First-principles data

WC gives GaAl5AuLa (space group P4mm, #99) (remark: doubtful: it includes the strain energy of another functional's geometry) an energy of mixing from LaAuGa6 and LaAuAl6 in the P4/mmm structure of -52.97 meV/atom.